Computed values

With optB88-vdW, we obtain for Ga2Zr2Fe in P4/mbm, #127 a magnetic moment of 0.2 μB per atom.
Calculations on AlB2-type chromium diboride (+3% (0001) biaxial strain) with LDA yield a magnetic moment of 0.0 μB per atom.